Simulation summary

The reaction BCl3 → BCl2* + Cl* (dissociative adsorption) on bare HfO2(-111) in the monoclinic phase (simulation box cross-sectional area: 1.31 nm2) was studied in r2SCAN+rVV10 (remark: so low a frequency is only rough), where its lower bound on the imaginary frequency of the transition state equals 137 cm^-1.
The etch step SF4(g) → F (on 3 Mo) + SF3 (near the surface, with no covalent bond to it) (SF4 breaking its S-F bond) on defective monolayer MoS2 (one top-layer V_S per 16 top S sites) (simulation box with 1.40 nm² in-plane area) was studied in r2SCAN+rVV10 (remark: so low a frequency is only rough), where its lower bound on the imaginary frequency of the transition state equals 111 cm^-1.
The reaction O-TaCl4* + H2 → O-TaHCl3* + HCl (co-reactant's ligand exchange; following O-H* + TaCl5 → O-TaCl4* + HCl; the grafted Ta is bonded to one O and one OH of the surface) on SiO2(101) (α-cristobalite, 4.9 single silanols/nm²) (simulation box cross-sectional area: 1.63 nm2) was studied in r2SCAN+rVV10 (remark: so low a frequency is only rough), where its lower bound on the imaginary frequency of the transition state equals 83 cm^-1.
Within r2SCAN+rVV10, the etch step (*Si)(*SiH)2SiH + H2O(g) + H2O(g) → (*SiH)2SiH(OH) + *SiH + H2O(g) (H2O breaking the Si-Si back bond, with a second H2O as the proton's relay) on Si(110) with a monolayer of H (one on each outermost Si atom) (simulation box with 1.25 nm² in-plane area) (remark: the saddle covers only a later part of the step) is found to have a lower bound on the imaginary frequency of the transition state of 210 cm^-1.